Simulation summary

amorphous SiO$_2$ surface at a coverage of 4.1 Si-CH$_3$ groups per nm², surface C atom (bonded to 3 H, and to O of the adsorbate; 1.2 Å below the adsorbate-free surface's top heavy atom) beside reacted atomic O (turned into CH3O (with CH3 from the slab, on Si)), adsorption density 0.69 nm⁻²; r2SCAN+rVV10 (remark: one small patch, and a learned potential made the glass; other products may be lower); bond length C-H: 1.09 Å; bond length C-O (to the adsorbate): 1.42 Å